Computed values

Formula & Space group & System & observed & Functional & Remark & Result \\
\hline
Sr2MoO5 & I4mm & on the lattice of Ba2MoO5 & - & AM05 & doubtful & hole effective mass (harmonic mean over directions) 3.229 m_e \\
BiSbSc₂Se₆ & #8 & under +4.5% shear between [001] and [010] & - & r2SCAN+D3(BJ) & - & hole effective mass (harmonic mean over directions) 0.612 m_e; strain energy per atom 5.269 meV/atom; shearing stress (τ) 1.442 GPa \\
alpha-stannous selenide & #62 & +1.5% uniaxial deformation along [001] & unstrained SnSe (orthorhombic, Pnma): hole mass = 0.15 m_e (density-of-states) & vdW-DF-C09 & - & hole effective mass (harmonic mean over directions) 0.319 m_e \\
Br₂Pb₂Se & #166 & - & - & HLE17 & - & hole effective mass (harmonic mean over directions) 0.697 m_e \\